Computed values

formula; symmetry; system; theory; remark; result
ScAu₄; I4/m, No. 87; r2SCAN structure; r2SCAN+SOC + Boltzmann transport with a constant relaxation time; "the same calculation in r2SCAN missed its lab check on Hall coefficients for a constant mean free path; a component's sign depends on the scattering that is assumed"; "normal Hall coefficient at 295 K (low field along a, negative for n-type conduction) 1.83 ×10⁻¹⁰ m³/C; low-field ordinary R_H (295 K, H ∥ c) -1.49 ×10⁻¹⁰ m³/C; ordinary ⟨R_H⟩ (295 K, B → 0, orientation average) 0.726 ×10⁻¹⁰ m³/C"
free-standing TiO₂(110) thin film (rutile, P42/mnm, 4 cation layers); -; 2×1 cell, with 2 × (O replaced by NH) on each face per 38 Å² cell; PBEsol on r2SCAN+rVV10 geometries; "not checked against measurements; sensitive to the arrangement of H"; absolute difference in E_vac between the top and bottom surfaces 0.00 eV
monoclinic hafnium(IV) oxide; -; hydrogen interstitial, net spin 0 μB at charge +1 and 1 μB at charge 0, in a metastable form at charge 0; DD-r2SCAN; "one charge is never the lowest (negative U); such values missed their lab check"; "Franck–Condon energy E_FC in final charge state +1, from the ground-state geometry of initial charge state 0 1.11 eV; Huang–Rhys factor for lattice relaxation after the charge-state change 0 → +1, evaluated in charge state +1 28; effective vibrational energy ħΩ of the charge +1 state along the +1/0 configuration coordinate 33 meV; effective vibrational energy ħΩ of the charge 0 state along the +1/0 configuration coordinate 31 meV"
oxidative attack of H₂O₂ on the Si–Ge bond of the Si(GeH₃)(OH)₂–GeH₃ cluster model of SiGe in water; -; 3 further explicit waters, etchant at 1 mol/L, multistep oxidation; DLPNO-CCSD(T)/CBS//B3LYP-D4 plus ωB97M-V/SMD solvation; "this method missed its lab check; the change with temperature is unreliable; ωB97M-V's barriers for Ge and SiGe are far above those from measured etch rates"; log10(k_Eyring/s⁻¹) per bond at 80 °C with 1 mol/L etchant -3.3
(2×1) reconstruction of clean Si(001); -; "band of the rock of GeH3 bonded to Si (mixed with the motion of the slab's own bonds; 2 modes per cell) at the reacting site after the step GeH4(g) → GeH3* + H* (at the two atoms of one dimer (bare Si and bare Si)), 2.4 nm² cell"; r2SCAN+rVV10; the product may have lower forms; "intensity-weighted mean harmonic frequency 476 1/cm; harmonic band position after H → D exchange 390 1/cm"
sinoite (disilicon dinitride oxide); -; chromium interstitial; r2SCAN; -; "Bader charge of the Cr atom in charge state +2 1.42 e; Bader charge of the Cr atom in charge state +1 0.93 e; Bader charge of the Cr atom in charge state -2 0.42 e"
Ge–H cleavage of GeH(GeH₃)F-H by OH⁻ (germanium cluster model, aqueous); -; 3 further explicit waters, etchant at 1 mol/L, associative path; PBE0-D3(BJ)/SMD//B3LYP-D4; "this method missed its lab check; rough, as its top isn't a saddle; ωB97M-V's barriers for Ge and SiGe are far above those from measured etch rates"; "Δ‡G at 25 °C (greatest increase from the reactants or any preceding local minimum) 94.3 kJ mol⁻¹; log10(k_Eyring/s⁻¹) per bond at 25 °C with 1 mol/L etchant -3.7"
hydrogenated amorphous silicon carbonitride (a-SiCN:H, 39 at.% H, Si₃₆N₂₂C₂₈H₅₄ cell); -; reaction Si-N + H2 → Si-H + H-N of one molecule with one Si-N bond, at one 1.78 Å bond picked as typical, with the attacked Si bonded to 3 N and 1 C, and the leaving N to 3 Si at angles of 120° and 125° to the bond; r2SCAN+rVV10; "the glass is a bond-switching model; other bonds change too; the highest of 3 saddles; a higher saddle may lie on the way"; ZPE correction to the barrier measured from the separated reactants (free gas and empty glass) 0.15 eV
wurtzite Al₀.₇₅Sc₀.₂₅N with 8.33% Mg and 8.33% Ti on the cation sublattice; -; stress-free, one quasi-random Al28Sc12Ti4Mg4N48 cell; LDA; -; longitudinal acoustic velocity along c (open circuit) 8.30 km s⁻¹
aqueous-phase reaction of OH⁻ and N(CH₃)₄⁺ with the silicon cluster model Si(SiH₃)F₂-SiH₃ that breaks the Si–Si bond; -; 3 further explicit waters, etchant at 1 mol/L, its parts already together, associative path; ωB97M-V/C-PCM//B3LYP-D4; this method missed its lab check; "Δ‡G at 25 °C (greatest increase from the reactants or any preceding local minimum) 36.4 kJ mol⁻¹; base-10 logarithm of the per-bond Eyring rate in s⁻¹ at 25 °C and a pre-associated etchant concentration of 1 mol L⁻¹ 6.4"
aqueous-phase attack of the H₂PO₄⁻ ion that cleaves the Si–N bond of Si(NH₂)₃-N(SiH₃)₂ (a cluster representing silicon nitride); -; 3 further explicit waters, etchant at 1 mol/L, associative path; ωB97M-V/SMD//B3LYP-D4; this method missed its lab check; ΔG_PC relative to isolated reactants (T = 25 °C) -66.5 kJ mol⁻¹
F-doped silicon oxide (SiOF) with 7 at.% F (amorphous Si₃₆F₈O₆₈ model); -; reaction Si-F + H2 → Si-H + HF of one molecule with one Si-F bond, at one 1.58 Å bond picked for a low product, with the attacked Si bonded to 1 F and 3 O, and the leaving F to 1 Si; transition-state theory on r2SCAN+rVV10; "not checked against measurements; the glass is a bond-switching model; may be several orders of magnitude too high; no tunnelling or back reaction"; "log10 rate coefficient (s⁻¹, molecule already at the bond, 25 °C) -34.7; log10 of the rate in s⁻¹, normalized per bond, at the equilibrium gas loading for 1 bar and 25 °C -41.9"
solid Nb(C5Me5)(C7H7) (C7H7 has SMILES C1=CC=C[CH-]C=C1); -; molecular crystal, space group Pnma, 4 formula units per primitive cell, hypothetical packing copied from the Ta analogue, an ordered model of a disordered crystal; rev-vdW-DF2; "this method missed its lab check on differences between like compounds; this functional's sublimation energies depend on the pseudopotentials"; "sublimation energy at 0 K without ZPE 112.6 kJ mol⁻¹; estimated sublimation enthalpy ΔH_sub at 298 K (static ΔE_sub − 2RT) 107.7 kJ mol⁻¹; negative of the intermolecular contribution to the lattice energy (−U_inter) 115.1 kJ mol⁻¹; energy change on relaxing an isolated molecule from its crystal geometry -2.5 kJ mol⁻¹"
β-Si3N4(0001) with 6.0 NH2 and 6.0 NH per nm²; -; band of the antisymmetric C-H stretch of CH3 bonded to Si (4 modes per cell) at the reacting site after the step N-H* + SiMe3(NMe2) → N-SiMe2(NMe2)* + CH4, 1.5 nm² cell; r2SCAN+rVV10; "such values missed their lab check in r2SCAN+rVV10; the product may have lower forms"; "intensity-weighted mean harmonic frequency 3088 1/cm; anharmonic vibrational frequency in the Morse approximation 2960 1/cm; harmonic band position after H → D exchange 2284 1/cm"
the gas-phase dissociative electron attachment e⁻ + HfCpF2 → HfF2 + Cp⁻; -; -; PBE0-D3(BJ)//ωB97X-D3(BJ); "not checked against measurements; the spin-orbit correction may lower a closed shell slightly too much"; thermochemical threshold at 0 K 2.71 eV
pseudomorphic Pd monolayer on Cu(100); -; -; r2SCAN+rVV10; the added element's arrangement is assumed; d-band center ε_d (top-layer Pd, vs. E_F) -2.25 eV
amorphous SiO₂ surface with an OH density of 4.1 nm⁻²; -; "reaction [C4H10O2Si]H* + MoCl5 → [C4H10O2Si]MoCl4* + HCl at a full inhibitor layer of butyltrihydroxysilane (bound by Si(nBu)(OH)3 + H* → SiC4H11O2* + H2O; 2.8 per nm²), 1.45 nm² cell"; optB88-vdW//r2SCAN+rVV10; "not checked against measurements; one patch of a glass that a learned potential made; the separated products may be too high; the slab has a lower form"; ΔE_r for non-interacting reactants going to non-interacting products -0.34 eV
single Ru adatom on bare C54-TiSi2(001); -; -; RPBE; "the same calculation in r2SCAN+rVV10 missed its lab check on barriers; the adatom is metastable, as it's lower once it enters or rearranges the surface; it may sink or react before it hops; probably depends on the cell's size; the thin slab distorts; the surface is metastable, as it has a lower form"; "E_d (hopping, easiest direction) 0.488 eV; surface migration energy by the hopping mechanism, second easiest direction 0.538 eV"
W(CO)₆/TiN(111) (Ti-terminated, clean); -; coverage 1.08 per nm², intact; r2SCAN+rVV10; "the slab's magnetism is unchecked; the slab's magnetism is probably much exaggerated"; "shortest W_ads–Ti_surf bond distance 2.67 Å; shortest O_ads–Ti_surf bond distance 2.04 Å; shortest C_ads–Ti_surf bond distance 2.10 Å; largest Δd(W-C) on adsorption 0.296 Å; largest Δd(C-O) on adsorption 0.269 Å"
amorphous SiO2 on β-Ga2O3(-201); -; "O atom (bonded to 4 Ga at 1.88 to 2.13 Å; 6.1 Å into the β-Ga2O3 from the interface) in a stack"; r2SCAN ΔSCF on HSE06 geometries; "atoms' shifts narrowly missed their lab check; one small model of the interface"; ΔE_B(O 1s) relative to the average inside β-Ga₂O₃ 0.14 eV
gaseous NiF(dmamp)⁺; -; doublet, cation of: (1-dimethylamino-2-methyl-2-propoxo)fluoronickel; B2GP-PLYP-D3(BJ)//ωB97X-D3(BJ); spin-contaminated; quartet–doublet electronic energy gap (E_Q − E_D) 0.00 eV
wurtzite AlN; P63mc; Hg on Al's site, net spin 1 μB at charge 0 and 0 μB at charge -1; DD-r2SCAN; such barriers missed their lab check, and real ones can be far lower; Marcus barrier height for hole trapping at the defect with charge -1 0.46 eV
amorphous indium gallium zinc oxide with an atomic ratio of In:Ga:Zn = 1:3:6; -; "Ga atom (with a share of the trapped electrons; neighbours O at 1.82, 1.90 and 1.91 Å; nearest metal Ga at 2.35 Å; 6.42 Å from the defect) at interstitial H (charge -1; as a hydroxyl; nearest metals Zn at 2.3 Å, Zn at 2.4 Å, Ga at 2.4 Å, Zn at 2.7 Å and Zn at 2.9 Å)"; HSE06 on r2SCAN geometries; "such values missed their lab check; a learned potential made the glass; metals trap two of the electrons, and in HSE06 such forms are almost never as stable as charge +1"; "C_Q(⁷¹Ga) -24.2 MHz; electric field gradient asymmetry parameter 0.53"
α-aluminum(III) oxide; -; iron on the aluminum site, in its lowest form at each charge; HSE06; "the supercell may bias an open shell's anisotropy; not checked against measurements"; "formation energy shift per percent of tensile biaxial (001) strain, q = -1, at E_F = E_V -270 meV/%; dE_f/dε for uniaxial stress ∥ [100] (ε > 0 in tension, q = -1, E_F = E_VBM, min. over orientations) -99 meV/%; maximum strain derivative of the defect formation energy over orientations, uniaxial tension along [100], charge state -1, Fermi level at the VBM -86 meV/%"
aqueous Si(CH=CH2)(OH)2-OSiH3; -; before any attack on the bond shown by the dash; B3LYP-D4/C-PCM; -; Si-O bond distance (bond to the leaving group) 1.632 Å
Si₄₀C₄₄H₆₀ model of a-SiC:H at 42 at% H; -; one CH4 molecule, at one cell's lowest site, centred 2.35 Å from the nearest atom of the undisturbed glass, closest contact H to H 1.90 Å; r2SCAN on r2SCAN+rVV10 geometries; "not checked against measurements; the glass is a bond-switching model"; dissolution energy (referenced to the free gas, negative if favorable) 0.15 eV
the reaction H2* → 2 H* on Ru(0001) precovered with 0.6 cymene per nm²; -; 1.59 nm² cell, cymene: p-cymene; rev-vdW-DF2; "this method missed its lab check on clean surfaces' barriers; the clean surface's cell may differ in width"; change in transition-state energy from the clean surface, with both energies relative to the gas 0.02 eV
Mo(110) surface, no adsorbates or surface termination groups; -; reaction NH3 → NH2* + H* (dissociative adsorption), 1.12 nm² cell; RPBE//r2SCAN+rVV10; r2SCAN+rVV10 missed its lab check on barriers; "E_a (relative to the adsorbed state) 0.93 eV; E_TS relative to separated reactants 0.26 eV; energy barrier of the reverse step 1.46 eV"
Al substituted at the Ta position in non-crystalline Ta₅₀Si₂₀N₃₀; -; mean over sites; r2SCAN; "not checked against measurements; a learned potential made the glass; sites were chosen for an easy hop of the host's atom"; binding energy with an adjacent tantalum vacancy, positive when binding is favorable 0.07 eV
diffusion of the Ni self-interstitial along the metastable form of the coincidence interface of NiAl(110) with N-terminated wurtzite AlN(000-1); -; matched at 8:11 surface cells, rotated by 12.4°, AlN strained by 3.7% and -2.7%; PBEsol; "the same calculation in r2SCAN missed its lab check; an idealized interface; the defect's lowest form includes an antisite, and might come apart; a path might leave an antisite behind; may depend on the cell's width; the clean interface may be only metastable"; "migration energy along [001] 2.42 eV; lowest-direction migration energy relative to bulk 0.82 eV; migration barrier in the easiest direction minus the bulk's, plus the segregation energy -2.98 eV"
ferroelectric orthorhombic (Pca2_1) Hf₀.₅Zr₀.₅O₂(001) sandwiched between IrAl(110) electrodes under short-circuit conditions; -; 8 cation planes thick, ordered alloy, CsCl-type IrAl strained to fit the film, abrupt single-domain model, polarization counted from cubic fluorite, planes counted from the interface that the polarization points away from; r2SCAN+rVV10; not checked against measurements; "layer-projected DOS at the Fermi energy, cation layer 7 0.0038 per eV per cation; layer-projected DOS at the Fermi energy, cation layer 8 0.058 per eV per cation"
splitting of surface-bound N₂H₄ into 2 surface-bound NH₂ fragments on the (111) face of rhodium already carrying 3.0 CH₂CHCH₂ per square nanometer; -; 1.01 nm² cell; r2SCAN+rVV10//rev-vdW-DF2; "not checked against measurements; the slab's lower magnetic state isn't used"; ΔE_rxn (species adsorbed separately) -1.59 eV